Compound & System & Theory & Remark & I_IR per cell (in-plane, x + y) [km/mol] \\
\hline
amorphous SiO₂ surface carrying 4.1 × 10¹⁴ OH/cm² & band of the bend of OH bonded to Si (the highest in wavenumber of 4 such; one mode per cell) at the reacting site before the step O-H* + Hf(NEtMe)4 → O-Hf(NEtMe)3* + HNEtMe, A_cell = 1.5 nm² & PBEsol & not checked against measurements; one small patch, and a learned potential made the glass; rough, from few k-points & 200 \\